Compound, Symmetry, Theory, Result, experiment
RbTi2(PO4)3, R-3c, optB86b-vdW, isotropic shear modulus 57.6 GPa; isotropic Young's modulus 149 GPa; isotropic Poisson's ratio 0.289; elastic constant C11 163 GPa; elastic constant C12 66.1 GPa; elastic constant C13 102 GPa, -
antifluorite lithium sulfide, -, GGA-PBEsol, lattice constant a 5.655 Å, a = 5.719 Å (fluorite)